According to r2SCAN meta-GGA, the (001) surface plane of orthorhombic DyCoSn [Pnma, #62] (outermost layer Dy, subsurface Sn) (remark: 4f moments left out) has a sphere-integrated magnetisation of the outermost cobalt atoms of 1.58 μB.
At the r2SCAN meta-GGA level, the (001) surface of Sc2NiCuGa4 [Amm2] (ending in Sc over 2 Ga and Ni and, on the other side, ending in Sc over 2 Ga and Cu) shows an average surface energy of 1.37 J m-2 and a mean direction-averaged surface stress (tensile positive) of 0.6 N/m.
According to r2SCAN meta-GGA, the (131) surface of Mg5CdS6 [C2/m] (ending in Mg5CdS6 over Mg5CdS6) has an energy of the lowest unoccupied surface state below the CBM of 0.17 eV and an average surface stress (f_xx + f_yy)/2 (positive in tension) of 1.7 N/m.
At the r2SCAN meta-GGA level, the (10-10) surface of Y10IrAl3 [P63/mmc] (ending in half a plane of Y over Y) shows an average surface stress (f_xx + f_yy)/2 (positive in tension) of 1.4 N/m.
According to HSE06 hybrid DFT, a Ga-on-Sn substitution next to an In-on-Sn substitution (Ga_Sn–In_Sn) in cassiterite (SnO2) (remark: the host may rearrange around Ga_Sn–In_Sn(0)) has a total magnetisation (charge state 0) of 0 μB.
According to HSE06 hybrid DFT, a Si vacancy defect next to an interstitial F atom (Vac_Si–F_i) in 4H-SiC (remark: v_Si–F_i(+1) can rearrange into a lower defect; v_Si–F_i can rearrange into a lower defect; shallow levels aren't counted) has a highest stable charge state q_max of 1 e.
According to r2SCAN meta-GGA, an Al-on-Zr substitution next to a Ta-on-Hf substitution (Al_Zr–Ta_Hf) in monoclinic ordered Hf0.5Zr0.5O2 [Pc, #7] (ordered alloy) (remark: the host may rearrange around Al_Zr–Ta_Hf(+2)) has a charge-state transition level (2+/+) referenced to the VBM of -0.17 eV.
According to r2SCAN meta-GGA, the (010) surface plane of orthorhombic Sc2Nb3Ge4 [Pnma, #62] (outermost layer Ge, subsurface Sc) has an average surface stress (f_xx + f_yy)/2 (positive in tension) of 1.8 N/m.
At the r²SCAN with HSE06 band edges level, a Zn vacancy defect (Vac_Zn) in double perovskite La2ZnPtO6 (remark: further charges may be stable) shows a number of singly occupied orbitals in the -1 charge state of 1 and a number of singly occupied orbitals in the -2 charge state of 0.00.
According to r2SCAN meta-GGA, the (11-20) surface plane of hexagonal Ti6SiAs2 [P-62m, #189] (outermost layer 2 Ti, subsurface SiAs2) has a work function of 3.10 eV.
At the HSE06 hybrid DFT level, a Li-on-Zn substitution (Li_Zn) in tetragonal Zn2SnSe4 [I-4, #82] (2a (0, 0, 0)) shows a charge-state transition level (0/-) referenced to the VBM of 0.07 eV and a charge-state transition level (0/-) under the CBM of 1.70 eV.
According to HSE06 hybrid DFT, a N-on-S substitution (N_S) in triclinic ScPSe3S [P-1, #2] has a charge-state transition level (+/-) referenced to the VBM of 0.55 eV and a charge-state transition level (+/-) under the CBM of 1.45 eV.
At the HSE06 hybrid DFT level, a vanadium-on-Na substitution in tetragonal RbNaS [P4/nmm, #129] (remark: further charges may be stable) shows a charge-state transition level (2+/+) referenced to the VBM of 1.59 eV, a charge-state transition level (2+/+) under the CBM of 1.88 eV, a charge-state transition level (+/0) referenced to the VBM of 3.23 eV and a charge-state transition level (+/0) under the CBM of 0.24 eV.
At the r²SCAN+U level, the (001) surface plane of tetragonal Mg7NiO8 [P4/mmm, #123] (outermost layer Mg2O2, subsurface Mg2O2 and MgNiO2, from the bulk band edges) shows an electron affinity χ of 0.97 eV.
According to r²SCAN with HSE06 band edges, a Ba self-interstitial (Ba_i) in monoclinic BaTi2F10 [C2/c, #15] (in the growth limit that most favours this defect) (remark: further charges may be stable) has a defect formation energy ΔH_D,q (q = +2, E_F = E_V) of -6.42 eV and a defect formation energy ΔH_D,q (q = +1, E_F = E_V) of -2.49 eV.
According to DD-RSH-CAM, an Al-on-Mg substitution (Al_Mg) in orthorhombic MgCd2ZnO4 [Imma, #74] (remark: further charges may be stable) has a charge-state transition level (+/0) referenced to the VBM of 2.90 eV and a charge-state transition level (+/0) under the CBM of 0.00 eV.
At the r²SCAN with HSE06 band edges level, a Mg-on-Al substitution (Mg_Al) in cubic Li3AlN2 [Ia-3, #206] (remark: further charges may be stable) shows a number of singly occupied orbitals in the 0 charge state of 1 and a number of singly occupied orbitals in the -1 charge state of 0.00.
According to r2SCAN meta-GGA, the (001) surface of YPdPtSi2 [P4/nmm] (ending in Pt over 2 Si) has a work function of 4.87 eV.
At the HSE06 hybrid DFT level, an As-on-Si substitution next to a N-on-O substitution (As_Si–N_O) in low quartz (SiO2) shows a metastable charge-state transition level (0/-) referenced to the VBM of 6.38 eV and a metastable charge-state transition level (0/-) under the CBM of 1.41 eV.
According to r²SCAN with HSE06 band edges, a S vacancy defect (Vac_S) in monoclinic Cu2Ga2TeS3 [C2, #5] (4c site at fractional coordinates (0.25, 0.28, 0.75), growth optimized for forming this defect) (remark: further charges may be stable) has a defect formation energy ΔH_D,q (q = 0, E_F = E_V) of 1.54 eV, a defect formation energy ΔH_D,q (q = -1, E_F = E_V) of 2.90 eV and a defect formation energy ΔH_D,q (q = -2, E_F = E_V) of 4.31 eV.
According to r2SCAN meta-GGA, the (100) surface of Hf2NbSi2 [P4/mbm] (ending in half a plane of Nb over Si) has a γ_surf of 2.56 J m-2.
At the r²SCAN+rVV10 with HSE06 band edges level, Mg on Y's site in Y2Te3 [R-3m] shows a charge-state transition level (0/-) referenced to the VBM of 0.05 eV and a charge-state transition level (0/-) under the CBM of 1.46 eV.
At the HSE06 hybrid DFT level, an Y-on-Ca substitution next to an interstitial H atom (Y_Ca–H_i) in cubic CaF2 [Fm-3m, #225] (remark: the host may rearrange around Y_Ca–H_i(-1)) shows a charge-state transition level (0/-) referenced to the VBM of 8.97 eV and a charge-state transition level (0/-) under the CBM of 0.48 eV.
At the r²SCAN+U level, the (100) surface plane of triclinic Na3CoO3 [P-1, #2] (outermost layer Na, subsurface Co, from the bulk band edges) shows an electron affinity χ of 1.89 eV.